| Crystal | Space group | Method | Result |
|---|---|---|---|
| AgTe2 | Pnnm | r²SCAN+rVV10 | 4d orbital population per Ag atom (occupied states) 9.8; occupied Ag 4d band center relative to the Fermi level -4.60 eV; 5s orbital population per Te atom (occupied states) 1.9; occupied Te 5s band center relative to the Fermi level -11.52 eV; 5p orbital population per Te atom (occupied states) 4.3; occupied Te 5p band center relative to the Fermi level -3.09 eV |
| rhombohedral Sc$_8$CN$_3$S$_4$ | R$\bar{3}$m, No. 166 | DFT (r2SCAN) | 3d orbital population per Sc atom (occupied states) 1.6; occupied Sc 3d band center relative to the Fermi level -3.58 eV; 2p orbital population per C atom (occupied states) 3.5; occupied C 2p band center relative to the Fermi level -2.70 eV; 2p orbital population per N atom (occupied states) 4.3; occupied N 2p band center relative to the Fermi level -4.17 eV |
| monoclinic C$_6$H$_7$N$_3$O$_2$ | P2$_1$/c, No. 14 | r²SCAN+rVV10 | 2p orbital population per C atom (occupied states) 2.7; band center ε_2p − E$_{VBM}$ of occupied C states -5.26 eV; 1s orbital population per H atom (occupied states) 0.6; band center ε_1s − E$_{VBM}$ of occupied H states -6.94 eV; 2p orbital population per O atom (occupied states) 4.4; band center ε_2p − E$_{VBM}$ of occupied O states -3.86 eV |
| tetragonal Ti$_2$Ni$_2$SnSb | I$\bar{4}$2d, No. 122 | DFT (r2SCAN) | 3d orbital population per Ti atom (occupied states) 2.9; occupied Ti 3d band center relative to the Fermi level -2.63 eV; 3d orbital population per Ni atom (occupied states) 8.9; occupied Ni 3d band center relative to the Fermi level -3.16 eV; 5s orbital population per Sn atom (occupied states) 1.4; occupied Sn 5s band center relative to the Fermi level -8.80 eV |
| trigonal Ti$_3$ZnCN | P$\bar{3}$m1, No. 164 | DFT (r2SCAN) | 3d orbital population per Ti atom (occupied states) 2.8; occupied Ti 3d band center relative to the Fermi level -2.68 eV; 3d orbital population per Zn atom (occupied states) 9.9; occupied Zn 3d band center relative to the Fermi level -6.88 eV; 2p orbital population per C atom (occupied states) 3.4; occupied C 2p band center relative to the Fermi level -3.31 eV |
| rhombohedral YScPd$_4$Zn$_2$ | R$\bar{3}$m, No. 166 | DFT (r2SCAN) | 4d orbital population per Y atom (occupied states) 2.1; occupied Y 4d band center relative to the Fermi level -2.64 eV; 3d orbital population per Sc atom (occupied states) 1.8; occupied Sc 3d band center relative to the Fermi level -2.84 eV; 4d orbital population per Pd atom (occupied states) 9.4; occupied Pd 4d band center relative to the Fermi level -3.39 eV |
| cubic K$_4$(O$_2$)$_6$Cl | Im$\bar{3}$, No. 204 | DFT (r2SCAN) | 3p orbital population per K atom (occupied states) 6.0; band center ε_3p − E$_{VBM}$ of occupied K states -13.06 eV; 3p orbital population per Cl atom (occupied states) 5.8; band center ε_3p − E$_{VBM}$ of occupied Cl states -1.66 eV; 2p orbital population per O atom (occupied states) 4.0; band center ε_2p − E$_{VBM}$ of occupied O states -5.14 eV |
| Nd3Si2S8Br | C2/c | DFT (r2SCAN) | 5d orbital population per Nd atom (occupied states) 1.7; 3p orbital population per Si atom (occupied states) 2.2; 3p orbital population per S atom (occupied states) 4.7; band center ε_3p − E$_{VBM}$ of occupied S states -2.07 eV; 4p orbital population per Br atom (occupied states) 5.5; band center ε_4p − E$_{VBM}$ of occupied Br states -1.52 eV |